First-principles data

With optB88-vdW//rev-vdW-DF2, we obtain for the reaction Ta(NH3)Cl4* → TaCl4* + NH3* on N-terminated ε-TaN(10-11) (remark: this method puts whole depositions too far uphill) a reaction energy (each species adsorbed separately) of -0.84 eV.
Calculations on the conversion of one adsorbed N2H4 to 2 adsorbed NH2 species on the iridium (111) surface precovered by NH at an areal density of 3.9 per nm² (surface cell area 1.03 nm²) with RPBE//rev-vdW-DF2 (remark: not checked against measurements; the layer has a lower arrangement that the search missed; the search may have missed a lower arrangement of the layer) yield a reaction energy (each species adsorbed separately) of -0.57 eV.